First-principles data

With ωB97M-V//ωB97X-D3(BJ), we obtain for the gas-phase dissociative ionization e⁻ + Mo(EtCp) → Mo⁺ + EtCp + 2 e⁻ (remark: not checked against measurements) a thermochemical threshold energy at 0 K of 9.17 eV.

Calculations on the etch step HCl(g) → Cl (on 1 Si) + H (on 1 N) (HCl splitting its H-Cl bond, starting over Si and N) on β-Si₃N₄(10-10) surface without terminating groups (1.32 nm² cell) with r2SCAN+rVV10 yield a change in the cell's outward dipole (with the products adsorbed, from the surface before the step) of 0.03 e Å.